| Crystal | Symmetry | Method | Remark | Result |
|---|---|---|---|---|
| Ge3S5Se | R3, #146 | r²SCAN+rVV10 | - | crystal density 4.137 g/cm³; average nearest-neighbour interatomic distance 2.414 Å; cell length a 5.961 Å; cell parameter along the c axis 17.89 Å; average distance from the Ge site to its 6 nearest neighbors 2.431 Å |
| Cs4Au2HCl | P2/m, #10 | MS2 | - | theoretical VBM–CBM gap 2.42 eV |
| cubic MgZrF6 | - | DFT-PBEsol | without LO-TO splitting | highest optical phonon frequency at Γ 652 1/cm |
| TiSe2 | P63mc, #186 | r²SCAN+D3(BJ) | - | average DOS within approximately ±0.2 eV of the Fermi level 0.269 states/eV per atom |
| PbHfO3 | Ima2, #46 | DFT-PBEsol | - | ΔEf -2.60 eV per atom |
| CaRhO6Br | P312 | DFT-r2SCAN | - | directional harmonic mean hole mass ⟨1/mh*⟩⁻¹ 1.766 m₀ |
| Ce3GaN | Pm-3m, #221 | DFT-PBEsol | - | net magnetization 0.36 μ_B/atom |
| Ba2ZrSnO6 | I4/m, #87 | DFT-PBEsol | doubtful | lattice thermal conductivity in the c direction at 300 K 5.342 W/(m K) |